Computed values

La6PS5 [C2/m, No. 12] was studied in PET-MAD-S 1.6 (machine-learned potential), where its isotropic shear modulus μ (Hill approximation) equals 43.69 GPa, its E_Hill equals 111.9 GPa, its ν (Hill average) equals 0.281, its longitudinal sound speed in the polycrystalline material equals 5.110 km s⁻¹, its transverse wave speed c_T in a polycrystalline solid equals 2.822 km s⁻¹ and its Debye temperature derived from elastic moduli equals 316.6 K.